Simulation summary

[r2SCAN+rVV10] wurtzite AlN with Sc on 20.8% of the cation sites, stress-free, one quasi-random Al38Sc10N48 cell, lowest unconstrained path found for polarization reversal in 48 formula units: VTS per cation = 22.55 Å^3, c/a ratio at the saddle point = 1.576, calculated band gap (at the transition state) = 3.65 eV
[r2SCAN+rVV10] orthorhombic Pca2₁ HfO2, epitaxial constraint: polar phase (101), biaxial strain -2%, orientation chosen by lowest energy for this phase: volume per cation = 32.35 Å^3, average in-plane stress (positive = tensile, negative = compressive) = -8.8 GPa
[r2SCAN+rVV10] Y-doped wurtzite Al0.75Sc0.25N with Y on 8.33% of cation sites, (0001) thin film, +2% epitaxial strain, one Al32Sc12Y4N48 SQS supercell, lowest unconstrained path found for ferroelectric switching of 48 f.u.: VTS per cation = 23.81 Å^3, c/a ratio at the saddle point = 1.463, calculated band gap (at the transition state) = 2.86 eV
[r2SCAN+rVV10] wurtzite Al0.67Sc0.33N carrying Ca on the cation sublattice at 8.33% site occupancy and O on the anion sublattice at 8.33% site occupancy, no applied stress, one quasirandom Al28Sc16Ca4N44O4 supercell, single-domain homogeneous reversal by way of the h-BN-type structure: VTS per cation = 22.83 Å^3, c/a ratio at the saddle point = 1.262, calculated band gap (at the transition state) = 1.90 eV
[r2SCAN+rVV10] tetragonal (P42/nmc) phase of ZrO2 doped with Mn on 6.25% of cation sites, with 3.12% of the O sites vacant for charge compensation, 0 GPa, Zr30Mn2O62 quasirandom supercell, single configuration: volume per cation = 33.42 Å^3, net spin magnetization per simulation cell (FM initial moments) = 10 μB
[r2SCAN+rVV10] Y-doped wurtzite Al0.75Sc0.25N with Y on 16.7% of cation sites, (0001) epitaxial film, biaxial strain of -3%, alloy modelled by one Al28Sc12Y8N48 SQS, spatially uniform P reversal passing through hexagonal BN-like layers: VTS per cation = 21.79 Å^3, c/a ratio at the saddle point = 1.465, calculated band gap (at the transition state) = 1.79 eV
[r2SCAN+rVV10] polar Pca2₁ phase of ZrO2 with 6.25 cat.% Ti, (001) epitaxial film, 0% biaxial strain, alloy modeled by one Zr30Ti2O64 SQS: volume per cation = 33.62 Å^3, average polar distortion amplitude per anion, measured from the fluorite positions = 0.279 Å, average in-plane stress (positive = tensile, negative = compressive) = 0.0 GPa
[r2SCAN+rVV10] wurtzite AlN with germanium substituted on 12.5% of cation sites and a compensating cation-vacancy concentration of 4.17% of cation sites, 0 GPa, Al40Ge6N48 quasirandom supercell, single configuration: volume per cation = 20.91 Å^3, lattice parameter ratio c/a = 1.603, average internal parameter u = 0.3820